Calculated properties

| formula | symmetry | system | functional | calculated band gap [eV] | lab value |
|---|---|---|---|---|---|
| pyrochlore bismuth tin oxide | Fd-3m, #227 | +2% [110] uniaxial strain | M08-SO | 6.19 | unstrained Bi2Sn2O7 (phase not stated): optical gap 2.79 eV (powder, direct-transition Tauc plot, UV-vis diffuse reflectance) |